DFT results

[DD-RSH-CAM] rutile SnO2 [P42/mnm], Y on Sn's site: displacement of Y from the lattice site in charge state +1 = 0.33 Å